## amorphous SiO2 with 4.1 OH per nm², reaction O-H* + HfCpCl3 → O-Hf(C5H5)Cl2* + HCl (HfCpCl3 = trichloro(cyclopentadienyl)hafnium) at a full inhibitor layer of bis(dimethylamino)dimethylsilane (bound by SiMe2(NMe2)2 + H* → SiC4H12N* + C2H7N; 2.1 per nm²), 1.45 nm² cell
r2SCAN+rVV10 results
remark: one patch of a glass that a learned potential made; the slab has a lower form
d<sub>TS</sub>(H–Cl), reacting atoms: 1.46 angstrom
d<sub>TS</sub>(Hf–O), reacting atoms: 2.09 angstrom
smallest of 3 reacting O–H interatomic distances at the saddle point: 1.01 angstrom
longest reacting O–H bond distance in the transition-state structure, of 3: 1.55 angstrom
d<sub>TS</sub>(Hf–Cl), reacting atoms: 2.74 angstrom

## amorphous Al<sub>2</sub>O<sub>3</sub> surface with an OH density of 7.2 nm⁻², reaction O-H* + MoO2Cl2 → O-MoO2Cl* + HCl at a full inhibitor layer of CF3C2H4SH (bound by CF3C2H4SH + OH* → C3H4SF3* + H2O; 2.7 per nm²), simulation cell cross-section 1.11 nm²
r2SCAN+rVV10 results
remark: an unconfirmed saddle; one patch of a glass that a learned potential made; the slab has a lower form
d<sub>TS</sub>(H–Cl), reacting atoms: 1.38 angstrom
d<sub>TS</sub>(Mo–O), reacting atoms: 2.07 angstrom
d<sub>TS</sub>(O–H), reacting atoms: 1.58 angstrom
d<sub>TS</sub>(Mo–Cl), reacting atoms: 2.67 angstrom